Calculated properties

With WC, we obtain for Pb3CdSe4 in I4/mmm an atomic volume of 28 Å^3/atom. Calculations on ordered Sc0.6Al0.2Ga0.2N in Imm2, orthorhombic with PBEsol yield an atomic volume of 10 Å^3/atom. With PBEsol, we obtain for MnPtPdNi5 in P4/mmm, tetragonal an atomic volume of 12 Å^3/atom. Calculations on ordered Mg0.75Zn0.25Se0.25S0.5Te0.25 in Fmm2, orthorhombic with PBEsol yield an atomic volume of 25 Å^3/atom. Calculations on BaVF6 in R-3, rhombohedral with PBEsol yield an atomic volume of 14 Å^3/atom. Calculations on MnPt2Co in I4/mmm, tetragonal with PBEsol (remark: not the ground state) yield an atomic volume of 13 Å^3/atom. With r²SCAN, we obtain for CsRbVF2Br4 in I-4m2, tetragonal an atomic volume of 32 Å^3/atom. Calculations on Ba3NaTa4Ir4 in I4mm, tetragonal with PBEsol yield an atomic volume of 25 Å^3/atom. Calculations on ordered Mg2Zn0.5Hg0.5As2 in P3m1, trigonal with TPSS yield an atomic volume of 21 Å^3/atom. Calculations on Pb6SSe4Te in P3m1, trigonal (-2.4% (0001) biaxial strain) with PBEsol yield an atomic volume of 28 Å^3/atom. With BLYP, we obtain for TaCu in R-3m, rhombohedral an atomic volume of 16 Å^3/atom. With PBEsol, we obtain for Zn3CuO4 in P-43m, cubic an atomic volume of 12 Å^3/atom.